DFT results

HISS gives In on Al's site near the interface of amorphous Al2O3 on amorphous InGa3Zn2O8 (4.8 Å into the amorphous Al2O3 from interface 2, at a site bonded to 5 O) (remark: one site in one model; shallow levels aren't counted) a thermodynamically stable charge state for all Fermi levels in the gap of amorphous InGa₃Zn₂O₈ of 0.00 e.
r²SCAN gives Sn on Ga's site near the interface of amorphous HfO2 on amorphous InGa3Zn2O8 (6.3 Å into the amorphous InGa3Zn2O8 from interface 1, at a site bonded to 5 O) (remark: one site in one model; shallow levels aren't counted) a thermodynamically stable charge state for all Fermi levels in the gap of amorphous InGa₃Zn₂O₈ of 1 e.